DFT-PBE run on HfSiC2 (P63mc), +1.6% biaxial strain in the (0001) plane, other dimensions held finished: hole effective mass mh* harmonically averaged over directions = 0.503 m_e
DFT-r2SCAN run on orthorhombic BaPbZr2O6 (Cmmm, orthorhombic) finished: hole effective mass mh* harmonically averaged over directions = 0.557 m_e